{"compound": "Cd2BiAsO6", "space_group": "Cmc21", "system": "neutral O vacancy (site 2 of 4), 40-atom cell, from the pure elements", "method": "HSE06 hybrid DFT", "remark": "doubtful: it includes the strain energy of another functional's geometry", "formation energy [eV]": 2.27}
{"compound": "FeSb2O6", "space_group": "P42/mnm", "system": "(100) surface, 4.7 Å film", "method": "DFT-LDA", "density of states within about 0.2 eV of the Fermi level [states/eV per atom]": 0.205, "spin polarisation near the Fermi level [%]": -55.95, "largest spin moment on one atom [μB]": 3.641}
{"compound": "Hf3GaC", "space_group": "Cmcm", "system": "Mn substituting for Hf (14-fold site), 5.56% Mn", "method": "GGA-PBEsol", "lattice constant a [Å]": 3.319, "lattice constant b [Å]": 11.35, "lattice constant c [Å]": 8.695, "mean distance from the doped site to its 2 nearest neighbours [Å]": 2.120, "change in volume per atom [%]": -1.453}
{"compound": "Ba6NO3F2", "space_group": "C2/m", "system": "neutral O vacancy (site 1 of 2), 36-atom cell", "method": "DFT-LDA", "density of states within about 0.4 eV of the Fermi level [states/eV per atom]": 0.255}
{"compound": "(001)-oriented MnP-type NiSi surface", "system": "8.3 Å film", "method": "DFT-LDA", "work function [eV]": 4.51, "observed": "NiSi (Pnma): work function 4.84 eV"}
{"compound": "(110)-oriented monoclinic MgGa2GeO6 surface", "space_group": "No. 15", "system": "12.9 Å film", "method": "DFT-LDA", "computed band gap [eV]": 2.26}
{"compound": "tetragonal ordered In0.75Ga0.25N", "space_group": "No. 115", "system": "Pb on the Ga site, 1 in 8", "method": "DFT-LDA", "remark": "doubtful: it includes the strain energy of another functional's geometry", "substitution energy [eV]": 2.59}
{"compound": "(001)-oriented orthorhombic TlNiO3 surface", "space_group": "No. 62", "system": "5.2 Å film", "method": "GGA-PBEsol", "ionization energy [eV]": 5.87}
{"compound": "monoclinic Zr2TaS6", "space_group": "No. 12", "system": "free-standing 2D crystal, 2 layers", "method": "rVV10", "density of states within about 0.2 eV of the Fermi level [states/eV per atom]": 0.369}
{"compound": "orthorhombic MgNb2S4", "space_group": "No. 58", "method": "r2SCAN+SOC", "remark": "doubtful", "mean electron effective mass [m_e]": 0.59}
{"compound": "hexagonal Hf6Sn2Ge", "space_group": "No. 189", "method": "HSE06 hybrid DFT", "remark": "doubtful: it includes the strain energy of another functional's geometry", "formation energy [eV/atom]": -0.54}
{"compound": "monoclinic Ga2SSe2", "space_group": "No. 8", "method": "GGA-PBEsol", "formation energy [eV/atom]": -0.59}
{"compound": "orthorhombic LaRhNiSnSb", "space_group": "No. 67", "system": "In on the Sb site, 1 in 6", "method": "r2SCAN meta-GGA", "lattice constant a [Å]": 6.274, "lattice constant b [Å]": 6.282, "lattice constant c [Å]": 10.52, "mean distance from the doped site to its 5 nearest neighbours [Å]": 2.667, "change in volume per atom [%]": 0.338}
{"compound": "Pd3Se2", "space_group": "R3", "method": "r2SCAN+SOC", "density of states within about 0.4 eV of the Fermi level [states/eV per atom]": 0.381}
{"compound": "PtPd3Ag2", "system": "(001) film, about 8 Å thick (on the ordered crystal's own axes), with Au for the outermost Ag", "method": "GGA-PBEsol", "mean distance to the nearest neighbour [Å]": 2.710, "height between the outermost atoms [Å]": 6.973, "distance from a replaced site to the nearest atom of the rest of the film [Å]": 2.753}
{"compound": "trigonal In3AlN3As", "space_group": "No. 156", "system": "Sn on the As site, 1 in 4", "method": "GGA-PBEsol", "substitution energy [eV]": 1.68}